According to DFT-r2SCAN, cobalt distannide (Fm-3m) has an imaginary dielectric function ε_2 (interband only) at 3 eV of 12 and an imaginary dielectric function ε_2 (interband only) at 5 eV of 8.3. At the DFT-r2SCAN level, SrFe2C2 (I4/mmm) shows an imaginary dielectric function ε_2 (interband only) at 0.5 eV of 26, an imaginary dielectric function ε_2 (interband only) at 0.75 eV of 41, an imaginary dielectric function ε_2 (interband only) at 1 eV of 26, an imaginary dielectric function ε_2 (interband only) at 1.25 eV of 22, an imaginary dielectric function ε_2 (interband only) at 1.5 eV of 17 and an imaginary dielectric function ε_2 (interband only) at 2 eV of 13. According to r²SCAN+rVV10, Au1 F16 H4 Sb2 (P-1) has an E above hull of 0.0 meV atom⁻¹, an E_coh per atom of 3.44 eV per atom, a crystallographic density D_x of 4.53 g/cc and a ΔE_f with SOC of -2.004 eV per atom. At the DFT-r2SCAN level, Mn4 Rh1 Ta5 (P4/mmm) shows a ρλ figure of merit along the worst transport axis of 37.7 ×10⁻¹⁶ Ω m² and a current spin polarization of -11 %.